Calculated properties

Al(CH3)Cl2 adsorbed on the W(110) surface / detailed balance with unit sticking on RPBE//rev-vdW-DF2 (remark: the same calculation in rev-vdW-DF2 missed its lab check on binding energies; some starts fell apart, so it may be short-lived) / common logarithm of the desorption rate coefficient k_des in s⁻¹ at 200 °C 3.6 / common logarithm of the desorption rate coefficient k_des in s⁻¹ at 300 °C 5.9 / common logarithm of the desorption rate coefficient k_des in s⁻¹ at 400 °C 7.5